(0001)-oriented wurtzite AlN between shorted (111)-oriented aluminum electrodes, 8 cation planes thick, fcc Al strained to fit the film, abrupt single-domain model, polarized from bottom to top, with one N vacancy in the layer of cation plane 6 from the bottom, one per 58 Å², neutral cell, planes counted from the interface that the polarization points away from / r2SCAN+rVV10 (remark: not checked against measurements; an electrode reconstructed) / band shift due to the defect at cation plane 7, relative to E_F -0.65 eV / band shift due to the defect at cation plane 8, relative to E_F -0.15 eV
short-circuited IrO₂(101)/AlN(0001)/IrO₂(101) capacitor with a wurtzite film and O-terminated electrodes, 8 cation planes thick, rutile IrO2 strained to fit the film, single domain, polarized from bottom to top, with one N vacancy in the outermost layer at the top interface, one per 50 Å², neutral cell, planes counted from the interface that the polarization points away from / r2SCAN+rVV10 (remark: not checked against measurements; an electrode reconstructed) / band shift due to the defect at cation plane 7, relative to E_F 0.05 eV / band shift due to the defect at cation plane 8, relative to E_F -0.09 eV